formula; space group; method; imaginary part of the interband dielectric function averaged over 800–2500 nm; spectrally averaged (700–1350 nm) volume-normalised absorption of a small nanosphere in water [μm² per μm³]; spectrally averaged (400–700 nm) volume-normalised absorption of a small nanosphere in water [μm² per μm³]
Cu2 La5 Pd5; C2/m; r²SCAN; 36.0; 6.7; 19.2
SrPtGe; P213; r²SCAN; 22.8; 6.1; 17.8
P2 Sc3 Te1; Immm; r²SCAN; 3.9; 9.2; 10.6
B6 Ni20 Zn3; Fm-3m; r²SCAN; 63.3; 4.1; 19.7
Cr4 Cu3 Se8; Imm2; r²SCAN; 7.8; 4.08; 12.7
Ge1 Pd1 Ti1; P-62m; r²SCAN; 37.6; 4.2; 14.5
SrYPd; P21/c; r²SCAN; 32.1; 6.0; 30.0
Hf5 O1 Sn3; P6_3/mcm; r²SCAN; 27.0; 6.0; 12.9
Al13 Pd2; P-1; r²SCAN; 87.6; 1.65; 6.6
Au5 Pm2; Ibam; r²SCAN; 46.9; 4.8; 22.9
Ge1 Rh1 Sc1; Pnma; r²SCAN; 29.2; 5.4; 13.6
RbRhBi3; I4mm; r2SCAN+rVV10; 20.3; 5.87; 15.7
beta-Nb2N; -; r²SCAN; 28.6; 3.5; 10.8
Mg1 N5 Ti4; Immm; r²SCAN; 20.2; 9.4; 26.4
Nb2RuB2; P4/mnc; r²SCAN; 44.2; 4.3; 10.0
Y4Co4Ga; C2/m; r²SCAN; 33.2; 5.4; 16.4
B4 Mn2 Mo1; Immm; r²SCAN; 33.3; 5.0; 13.4
Sc2Zr; C2/m; r²SCAN; 34.1; 5.0; 14.8
α-Ti2Se; -; r2SCAN+rVV10; 38.1; 4.9; 15.1
Co2 Fe7; P-3m1; r²SCAN; 27.2; 5.38; 14.5
Cu3Cr4Te8; Imm2; r²SCAN; 10.4; 5.5; 13.6
Al3 Ru1 Sc2; P6_3/mmc; r²SCAN; 36.8; 4.1; 15.3
Sr5Ti5O13; P-1; r²SCAN; 6.1; 14.7; 8.4
Bi1 Nb1 Ti2; P4_2/mmc; r²SCAN; 42.9; 4.59; 13.6
Co1 Nb1 Si1; Pnma; r²SCAN; 37.3; 3.4; 12.0
Ca3Cu2Ge3; Cmcm; r²SCAN; 15.5; 8.0; 14.7
Al15 Rh7 Ti8; Imm2; r²SCAN; 34.7; 4.8; 14.2
Ca3 Ga11; Immm; r2SCAN+rVV10; 44.2; 4.2; 10.0
Al1 Er1 Fe2; P6_3/mmc; r²SCAN; 46.3; 4.6; 17.2
Ta2CrB6; P6/mmm; r²SCAN; 45.2; 4.0; 16.0
Ba9 In4; I4/m; r²SCAN; 22.2; 7.9; 27.1
B2 Fe5 Si1; I4/mcm; r²SCAN; 37.5; 5.6; 16.9